PbYF₅ (C2/c, monoclinic) by DFT-r2SCAN → m_e* (18° from [001]) 0.63 m_e, electron effective mass at 18° from the normal to the bc plane 0.84 m_e, electron effective mass along b 1.1 m_e
Rb₂Li₂SeS (P4mm, tetragonal) by r²SCAN+rVV10 → effective mass of electrons in the (001) plane 0.35 m_e, electron effective mass along the c axis 0.29 m_e
Ba₃BiRu₂O₉ (C2/c, monoclinic) by DFT-r2SCAN → electron mass parallel to the a-axis 15 m_e, electron effective mass along b 20 m_e
NaScP2O7 (P21/c) by DFT-r2SCAN → m_e* at 11° from the ab-plane normal 13 m_e, electron effective mass along b 18 m_e, electron effective mass at 11° from the a axis 27 m_e